Within r²SCAN, CsHO in Cmc2_1, No. 36 is found to have a maximum zone-centre vibrational frequency of the computational cell of 3625 cm⁻¹.
Li2BaAsP in I4mm was studied in SOGGA11-X, where its theoretical E_gap equals 2.40 eV.
Within r²SCAN, CsRbH2I4 in I422, No. 97 is found to have a lowest zone-center optical phonon frequency (negative if imaginary) of 20.23 cm⁻¹, an average electronic part of the relative permittivity of 3.112, a static refractive index n(0) averaged over directions of 1.764 and a signed birefringence (nε − nω) of -0.230.
Within LDA, ordered PbS0.4Se0.6 in R-3m, No. 166 is found to have a K0 of 61 GPa.
Within r2SCAN+rVV10, In4Si3GeO14 in Pm, No. 6 is found to have an average volume per atom of 11.8 Å3/atom.
Within HSE06, Ta2ZrMoP4 in P3m1, No. 156 is found to have a formation energy from the elements of -1.06 eV atom⁻¹.
Within GFN1-xTB (tight binding), GaAl5PAs5 in P3m1, No. 156 (biaxially strained by -1.2% in the (0001) plane) is found to have an average volume per atom of 21.5 Å3/atom.
Within WC, RhScAl2S6 in R-3 is found to have a theoretical E_gap of 1.03 eV.
AgInTe2O8 in C2/m (-1.5% biaxial strain in the (001) plane) was studied in PBEsol (remark: without LO-TO splitting), where its highest Γ-point phonon frequency equals 796 cm⁻¹.
Within PBEsol, Ti2Ru3Al in P4/mmm, No. 123 is found to have an average volume per atom of 13.8 Å3/atom.
Rb2LiSb in F-43m was studied in evGW0@r2SCAN, where its theoretical direct band gap equals 1.962 eV.
Within HSE06, La2PtAl3 in R-3m, No. 166 (at 0.5 GPa) (remark: without LO-TO splitting) is found to have a highest Γ-point phonon frequency of 308 cm⁻¹.
Within r²SCAN, Ca4MgZnP2As2 in Cm, No. 8 is found to have an effective mass of electrons of 0.36 m_e.
Within TASK, MgMnPt2 in Pmmm, No. 47 is found to have a magnetic moment of 0.00 Bohr magnetons per atom.
MnZnS2 in P-4m2 was studied in r2SCAN+rVV10, where its average volume per atom equals 19.7 Å3/atom.
Within r²SCAN, Fr2Ga2Sb2O in C2/m, No. 12 is found to have an average volume per atom of 32.1 Å3/atom.
Within PBEsol, SrCdO2 in P3_121, No. 152 is found to have a theoretical direct band gap of 1.514 eV.
Ga5P3AsSb in R3m, No. 160 was studied in GFN1-xTB (tight binding), where its average volume per atom equals 24.0 Å3/atom.
Within optPBE-vdW, VTiSn2C4 in P3m1, No. 156 is found to have an average volume per atom of 14.6 Å3/atom.
Mg3ZnSTe3 in Pmm2, No. 25 was studied in SevenNet-0 (machine-learned potential), where its average volume per atom equals 30.0 Å3/atom.
Within PBEsol, ScAlWO6 in P-31c, No. 163 (remark: doubtful: two programs disagree under PBEsol) is found to have a static k value of 38.5.
Within HSE06+D3(BJ), PO2 in Im-3, No. 204 is found to have a theoretical E_gap of 4.91 eV.
Within MS2, Hf2Cr3Pt in R-3m (remark: doubtful: it includes the strain energy of another functional's geometry) is found to have a formation energy from the elements of -0.23 eV atom⁻¹.
Ba3Sn2S7 in I4/mmm, No. 139 was studied in optB88-vdW, where its DOS within ~0.4 eV of EF equals 0.340 states/eV per atom.